When the reaction PH* → P* + H* (decomposition of an adsorbed fragment; the group's H moves to a surface Si atom that is two bonds from its site) bridging the two atoms of one dimer (Si and Si) on otherwise clean Si(001)-2×1 (2.36 nm² cell) is calculated with RPBE//r²SCAN+rVV10 (remark: not checked against measurements; the path was followed in a higher electronic state), the energy of reaction is 0.11 eV.
When CH2C(O)O* → CHC(O)O* + H* on Mo(321) is calculated with RPBE//rev-vdW-DF2 (remark: not checked against measurements), the ΔE_r (each adsorbed species calculated separately) is -0.43 eV.
We ran rev-vdW-DF2 on CH3NH2* dissociation to CH3NH* + H* on the RhAl(110) surface exposing both Al and Rh (remark: not checked against measurements) and found that its ΔE_r (each adsorbed species calculated separately) is -0.06 eV.
When CH2C(N)NH2* dissociation to CH2C(N)NH* + H* on the NiSi(111) surface exposing both Ni and Si is calculated with r²SCAN+rVV10//rev-vdW-DF2 (remark: not checked against measurements), the ΔE_r (each adsorbed species calculated separately) is -0.51 eV.